BEEF-vdW run on Ru₂Ge [Pnma, orthorhombic] finished: E_form = -0.1 eV/atom
PBEsol run on Ta8Co3NiAl12 [R-3m] finished: E_form = -0.4 eV/atom
PET-OMAD-S (machine-learned potential) run on In₄PAsBi₂ [Amm2, orthorhombic] finished: E_form = 0.0 eV/atom
r2SCAN run on WPt₂Cu [P4/mmm, tetragonal] finished: E_form = -0.3 eV/atom
HSE06 run on HfGeTe [P4/nmm, tetragonal] (remark: doubtful: it includes the strain energy of another functional's geometry) finished: E_form = -0.8 eV/atom
PET-OMAD-S (machine-learned potential) run on YSc₂Pd₃ [P4/mmm, tetragonal] finished: E_form = -0.9 eV/atom
PET-OMat-S (machine-learned potential) run on MnCoFe6Ni16 [Cmmm] finished: E_form = -0.1 eV/atom
r2SCAN+D3(BJ) run on Sn₂PtS₆ [R3̄, rhombohedral] finished: E_form = -0.6 eV/atom
HSE06 run on PdAgS4 [P2/c] (remark: doubtful: it includes the strain energy of another functional's geometry) finished: E_form = -0.1 eV/atom
PET-OMat-S (machine-learned potential) run on Sc2LiAgSe4 [Ima2] finished: E_form = -1.3 eV/atom
LDA run on TaNbW₂ [P4/mmm, tetragonal] (remark: doubtful: it includes the strain energy of another functional's geometry) finished: E_form = -0.1 eV/atom
vdW-DF run on WSeTe [C2/m, monoclinic], sheet, 1-layer (remark: doubtful: it includes the strain energy of another functional's geometry) finished: E_form = -0.1 eV/atom